formula  symmetry  functional  result
intermetallic Sc5Al  Cmmm  r2SCAN  shortest Sc–Sc bond length 3.12 Å; Sc–Al nearest-neighbor distance 3.13 Å
potassium silver zinc selenide (KAgZnSe2)  Cmme  r2SCAN+rVV10  Ag–Se nearest-neighbor distance 2.48 Å; Zn–Se nearest-neighbor distance 2.49 Å; K–Se nearest-neighbor distance 3.45 Å
intermetallic Mg17GaAl11  Cm  r2SCAN  Ga–Al nearest-neighbor distance 2.66 Å; shortest Al–Al bond length 2.68 Å; Mg–Ga nearest-neighbor distance 2.84 Å; Mg–Al nearest-neighbor distance 2.87 Å; shortest Mg–Mg bond length 3.02 Å
intermetallic Co2Pd6Cu  Fmmm  r2SCAN  Co–Pd nearest-neighbor distance 2.61 Å; Pd–Cu nearest-neighbor distance 2.61 Å
Ca3Au8Ge3  C2/m  r2SCAN  Au–Ge nearest-neighbor distance 2.49 Å; Ca–Au nearest-neighbor distance 3.07 Å
GeRhS  P21  r2SCAN  Rh–S nearest-neighbor distance 2.32 Å; Ge–S nearest-neighbor distance 2.36 Å; Rh–Ge nearest-neighbor distance 2.39 Å
scandium nickel rhodium germanide (ScNiRhGe3)  I4/mmm  r2SCAN  Ni–Ge nearest-neighbor distance 2.26 Å; Rh–Ge nearest-neighbor distance 2.44 Å; Sc–Ge nearest-neighbor distance 3.03 Å
terbium zirconium sulfide (Tb2ZrS5)  Pnma  r2SCAN  Zr–S nearest-neighbor distance 2.52 Å; Tb–S nearest-neighbor distance 2.82 Å
intermetallic MnFeRh4Al2  P4/mmm  r2SCAN  Fe–Rh nearest-neighbor distance 2.58 Å; Rh–Al nearest-neighbor distance 2.58 Å; Mn–Rh nearest-neighbor distance 2.61 Å
BrCCe4Cl2I2  C2/m  r2SCAN+U  Ce–C nearest-neighbor distance 2.55 Å; Ce–Cl nearest-neighbor distance 2.86 Å; Ce–Br nearest-neighbor distance 3.18 Å; Ce–I nearest-neighbor distance 3.26 Å
manganese chromium molybdenum oxide (MnCr2MoO8)  Cmmm  r2SCAN+U  Cr–O nearest-neighbor distance 1.91 Å; Mn–O nearest-neighbor distance 1.92 Å; Mo–O nearest-neighbor distance 1.92 Å
bismuth manganese platinum oxide (BiMn2PtO8)  Cmmm  r2SCAN+U  Mn–O nearest-neighbor distance 1.91 Å; Pt–O nearest-neighbor distance 1.99 Å; Bi–O nearest-neighbor distance 2.09 Å
LaCrS3  Pnma  r2SCAN  Cr–S nearest-neighbor distance 2.38 Å; La–S nearest-neighbor distance 2.98 Å
Cl4FeI3  Imm2  r2SCAN+U+rVV10  Fe–Cl nearest-neighbor distance 2.18 Å; shortest I–I bond length 2.73 Å
Th2Ni17-type Gd2Zn17  -  r2SCAN  shortest Zn–Zn bond length 2.52 Å; Gd–Zn nearest-neighbor distance 3.04 Å
intermetallic Ti5Ir6In  Cmmm  r2SCAN  Ti–Ir nearest-neighbor distance 2.64 Å; Ir–In nearest-neighbor distance 2.74 Å
C13H16ClCuN3O3  P-1  r2SCAN+rVV10  H–O nearest-neighbor distance 0.97 Å; N–H nearest-neighbor distance 1.03 Å; H–C nearest-neighbor distance 1.08 Å; C–O nearest-neighbor distance 1.27 Å; N–C nearest-neighbor distance 1.34 Å; N–Cu nearest-neighbor distance 1.95 Å
radium lanthanum niobium oxide (Ra2LaNbO6)  C2/m  r2SCAN  Nb–O nearest-neighbor distance 2.01 Å; La–O nearest-neighbor distance 2.39 Å; Ra–O nearest-neighbor distance 2.86 Å
copper(II) niobate  C2  r2SCAN  Nb–O nearest-neighbor distance 1.83 Å; Cu–O nearest-neighbor distance 1.97 Å
ScZr2Al6  P6/mmm  r2SCAN  shortest Al–Al bond length 2.55 Å; Sc–Al nearest-neighbor distance 3.01 Å; Zr–Al nearest-neighbor distance 3.01 Å
CaPaCl6  R-3  r2SCAN+rVV10  Pa–Cl nearest-neighbor distance 2.65 Å; Ca–Cl nearest-neighbor distance 2.73 Å
B2H2In2Na2O18P4  P21/c  r2SCAN  H–O nearest-neighbor distance 0.97 Å; B–O nearest-neighbor distance 1.46 Å; P–O nearest-neighbor distance 1.50 Å; In–O nearest-neighbor distance 2.11 Å; Na–O nearest-neighbor distance 2.41 Å
potassium rhenium oxide (K5ReO6)  C2/m  r2SCAN  Re–O nearest-neighbor distance 1.89 Å; K–O nearest-neighbor distance 2.59 Å
As2SbTeY4  P2/m  r2SCAN+rVV10  Y–As nearest-neighbor distance 2.88 Å; Y–Sb nearest-neighbor distance 3.07 Å; Y–Te nearest-neighbor distance 3.10 Å
rubidium lithium copper selenide (RbLi2CuSe2)  I4/mmm  r2SCAN+rVV10  Cu–Se nearest-neighbor distance 2.21 Å; Li–Se nearest-neighbor distance 2.60 Å; Rb–Cu nearest-neighbor distance 3.26 Å
intermetallic Rb2CaYbBi2  P-4m2  r2SCAN+rVV10  Ca–Bi nearest-neighbor distance 3.20 Å; Yb–Bi nearest-neighbor distance 3.20 Å; Rb–Bi nearest-neighbor distance 3.75 Å
silver magnesium aluminum sulfide (Ag2MgAlS4)  I-4  r2SCAN  Al–S nearest-neighbor distance 2.25 Å; Mg–S nearest-neighbor distance 2.45 Å; Ag–S nearest-neighbor distance 2.52 Å
lanthanum gold zinc germanide (La2Au4ZnGe3)  P-4m2  r2SCAN  Au–Ge nearest-neighbor distance 2.51 Å; Au–Zn nearest-neighbor distance 2.60 Å; La–Ge nearest-neighbor distance 3.33 Å
cesium uranium plutonium oxide (CsUPuO6)  Imma  r2SCAN+U  U–O nearest-neighbor distance 2.06 Å; Pu–O nearest-neighbor distance 2.09 Å; Cs–O nearest-neighbor distance 3.38 Å
lanthanum cerium copper sulfide (LaCeCuS4)  P21/m  r2SCAN  Cu–S nearest-neighbor distance 2.24 Å; Ce–S nearest-neighbor distance 2.81 Å; La–S nearest-neighbor distance 2.87 Å
intermetallic Y3Zr7Ir4  C2/m  r2SCAN  Zr–Ir nearest-neighbor distance 2.68 Å; Y–Ir nearest-neighbor distance 3.08 Å
Mn2TiTe4  C2/m  r2SCAN  Mn–Te nearest-neighbor distance 2.78 Å; Ti–Te nearest-neighbor distance 2.79 Å